rev-vdW-DF2//r2SCAN+rVV10 gives the removal of one surface atom as Ge(g) on initially bare Ge(100), with buckled dimers (p(2×2)), after adsorbing 12.5 O per nm² (1.28 nm² cell) (remark: not checked against measurements; a rebuilt layer, which a real surface needn't reach; an upper bound) a removal energy of the most easily removed site found, with surface species providing any ligands of 5.35 eV.